Calculated properties

We ran HISS on a Sc_Si center in c-elemental silicon (total spin moment of 1 μB in the 0 charge state and 0 μB in the -1 charge state) (remark: such values missed their lab check) and found that its E_rel (q = 0, from the q = -1 geometry) is 0.26 eV, its dimensionless Huang–Rhys coupling constant S for the defect relaxing in charge state 0 from its charge -1 geometry is 18, its accepting-mode phonon energy ħΩ for charge state 0, along the 0/-1 configuration coordinate is 15 meV, its E_rel (q = -1, from the q = 0 geometry) is 0.23 eV, its dimensionless Huang–Rhys coupling constant S for the defect relaxing in charge state -1 from its charge 0 geometry is 14 and its accepting-mode phonon energy ħΩ for charge state -1, along the 0/-1 configuration coordinate is 17 meV.